Calculations on a v_In⁰ center (site 3 of 4) in Sc3In4GaBAl3N12 in P3 (24-atom simulation cell, with respect to the elemental phases) with LDA yield a formation energy of 6.7 eV.
With TPSS, we obtain for a Br_i⁰ center in iron(III) bromide in R-3 (32-site supercell, μ_Br at the Br-rich limit) (remark: doubtful: it includes the strain energy of another functional's geometry) a formation energy of 1.6 eV.
With GGA-PBE, we obtain for a (11-20)-oriented surface of NbTaCP in P-6m2 (6.1 Å thin film) (remark: doubtful: the cells may differ in a second way, such as a distortion that only some of them made, so their differences needn't come from the stated change) a mean distance to the nearest neighbour of 2.222 Å and a shortest distance between two atoms of 2.038 Å.
With GGA-PBE, we obtain for the (110) surface of CeS in Fm-3m (22.1 Å film) a mean distance to the nearest neighbour of 2.822 Å, a distance between the film's outermost nuclei of 20.22 Å and a shortest distance between two atoms of 2.733 Å.
With PET-OMat-S (machine-learned potential), we obtain for Cu3Ag2Cl4Br in R3m a bulk modulus of 40 GPa.
Calculations on a nanosheet of Ge3H with GGA-PBE yield a lattice constant a of 4.063 Å and a height between the outermost atoms of 10.56 Å.
Calculations on a (010)-oriented surface of Hf2SiSn in P2_1/m (5.9 Å thin film) with GGA-PBE yield a work function of 4.0 eV.
With PET-OMat-S (machine-learned potential), we obtain for zirconium titanate in P2_1/m a volume of 19 Å³ per atom.